Within DFT (r2SCAN), Ca2MgIr2 (Immm) is found to have a formation energy from the elements of -0.43 eV atom⁻¹.
Sr2AgAu (Amm2) was studied in DFT (r2SCAN), where its formation energy from the elements equals -0.56 eV atom⁻¹.
C$_{23}$H$_{14}$N$_2$ (P2$_1$) was studied in r²SCAN+rVV10, where its formation energy from the elements equals 0.04 eV atom⁻¹.
Al$_8$Ga (I4/mmm) was studied in DFT (r2SCAN), where its formation energy from the elements equals 0.03 eV atom⁻¹.
In$_6$Li$_2$Na (Immm) was studied in DFT (r2SCAN), where its formation energy from the elements equals -0.25 eV atom⁻¹.
GdPtSb (F$\bar{4}$3m) was studied in DFT (r2SCAN), where its formation energy from the elements equals -1.30 eV atom⁻¹.
Within DFT (r2SCAN), SrRhSi2 (P21/m) is found to have a formation energy from the elements of -0.76 eV atom⁻¹.
Y3Ni3Ga8 (Cm) was studied in DFT (r2SCAN), where its formation energy from the elements equals -0.60 eV atom⁻¹.
Within DFT (r2SCAN), CScY$_2$Zn (P4/mmm) is found to have a formation energy from the elements of -0.41 eV atom⁻¹.
Within DFT (r2SCAN), C$_6$MgTa$_5$ (C2/m) is found to have a formation energy from the elements of -0.58 eV atom⁻¹.
Within DFT (r2SCAN), AgBiF$_4$ (I4$_1$md) is found to have a formation energy from the elements of -2.04 eV atom⁻¹.
CPuRu$_2$Si (Cmcm) was studied in DFT (r2SCAN), where its formation energy from the elements equals -0.55 eV atom⁻¹.
Within DFT (r2SCAN), AgAu$_4$Ga$_3$Sr$_2$ (P$\bar{4}$m2) is found to have a formation energy from the elements of -0.58 eV atom⁻¹.
Within DFT (r2SCAN), Ti$_2$W (P2$_1$/m) is found to have a formation energy from the elements of 0.04 eV atom⁻¹.
Within DFT (r2SCAN), mercuric fluoride (Fm$\bar{3}$m) is found to have a formation energy from the elements of -1.61 eV atom⁻¹. In experiments on it, the formation enthalpy is -418 kJ/mol (298 K).
Within r²SCAN+rVV10, Ba$_2$CaPo$_3$ (P$\bar{3}$m1) is found to have a formation energy from the elements of -1.77 eV atom⁻¹.